DFT results

Q: What does transition-state theory on r²SCAN+rVV10 with PBEsol's prefactor give for a lone Sn adatom at a square-microfaceted A step on Rh(111) (remark: this method missed its lab check on barriers; the slab's magnetism may be an artefact; the prefactor is assumed, and may be tenfold off)?
A: The push-out rate per path for descending the step at 25 °C is 1.4 s⁻¹, the push-out rate per path for descending the step at 100 °C is 370 s⁻¹, the push-out rate per path for descending the step at 250 °C is 210000 s⁻¹ and the push-out rate per path for descending the step at 400 °C is 7.2e+06 s⁻¹.

Q: What does r²SCAN with half a core hole give for an O atom (neighbours Zn at 1.92 Å (which has 4 O), Zn at 2.07 Å (5 O), In at 2.08 Å (5 O)) in non-crystalline In-Zn oxide of metal composition In:Zn = 5:1 (non-defective cell, melt-quench realization 7, spectrum broadened by 1 eV, photon energies calibrated using the experimental ZnO peak) (remark: not checked against measurements; a learned potential made the glass)?
A: The oxygen K-shell absorption cross-section σ at the spectrum's only peak is 1.19 Mb.